{"compound": "4H-SiC", "space_group": "P63mc", "system": "Be on Si's site next to Sc on Si's site, in its lowest form at each charge", "method": "HSE06", "remark": "its two charges lie on unlike sites or axes; not checked against measurements", "transition level above the valence band top at a hydrostatic volume change of -1.5% (-1/-2) [eV]": 1.371, "transition level above the valence band top at a hydrostatic volume change of +1.5% (-1/-2) [eV]": 1.184, "transition level above the valence band top at -2% biaxial strain in the (001) plane (-1/-2) [eV]": 1.765, "transition level above the valence band top at -1% strain under uniaxial stress along [100] in the most favourable orientation (-1/-2) [eV]": 1.498, "transition level above the valence band top at +1% strain under uniaxial stress along [100] in the most favourable orientation (-1/-2) [eV]": 1.270}